ordered Si0.5Sn0.5 [No. 166]
functional: mBJ
calculated widest DOS gap near the Fermi level E_F: 0.885 eV
calculated electronic gap between occupied and empty levels: 0.885 eV